MnK2PO3F4 (P21/c, No. 14) / r²SCAN+U / E_hull: 0.0 meV per atom / ρ: 2.80 g/cm³
ReK2Br2Cl4 (C2/m, No. 12) / r²SCAN+rVV10 / E_hull: 3 meV per atom / cohesive energy E_c: 3.48 eV atom⁻¹ / ρ: 3.82 g/cm³ / formation enthalpy with spin-orbit coupling: -1.471 eV atom⁻¹
GaBa2Te4 (P21/m, No. 11) / r²SCAN+rVV10 / C44: 15.9 GPa / C55: 19.3 GPa / C66: 14.2 GPa / C15: -10.4 GPa / C25: 0.7 GPa / C35: 6.4 GPa
SnPtSe4 (C2/m, No. 12) / r²SCAN+rVV10 shifted to the HSE06 gap / long-wavelength index of refraction: 3.58 / ion-clamped dielectric constant: 12.8 / refractive index at 589 nm: 4.75 / long-wavelength Δn: 0.216 / optical anisotropy Δn (589 nm): 0.282 / energy at which direct absorption first reaches 1 per micrometre: 1.66 eV
Cu2Pt3Pd2 (C2/m, No. 12) / r²SCAN / reflectance at 450 nm: 63 % / reflectance at 550 nm: 68 % / reflectance at 633 nm: 70 % / reflectance at 650 nm: 70 %
EuSb2O4Cl (P4/mmm, No. 123) / r²SCAN / E_form: -1.98 eV atom⁻¹
MnNiLiO4 (Imma, No. 74) / r²SCAN+U / volume magnetization μ_0M: 0.70 T
C5H10ErNO8 (P21, No. 4) / r²SCAN+rVV10 / Bader volume averaged over N sites: 12.6 Å^3 / Bader volume averaged over H sites: 4.6 Å^3 / Bader volume averaged over Er sites: 12.3 Å^3 / Bader volume averaged over C sites: 6.3 Å^3 / Bader volume averaged over O sites: 14.6 Å^3
TaBr2F2 (Immm, No. 71) / r²SCAN+rVV10 / C11: 110 GPa / C12: 7.7 GPa / C13: 11.4 GPa / C22: 21.5 GPa / C23: 12.0 GPa / C33: 27.0 GPa
Ba2TiO4 (P21/c) / r²SCAN / hole mass along the b-axis: 2.4 m0 / effective mass of holes at 23° to the bc-plane normal: 2.7 m0 / hole effective mass at 23 degrees from the crystallographic c direction: 12 m0
PbIn2La (P4/mmm, No. 123) / r²SCAN / Fermi-level density of states: 0.52 per eV per atom
RhLiKF6 (P312, No. 149) / r²SCAN / site-averaged Rh spin moment (incl. induced contributions): 1 μ_B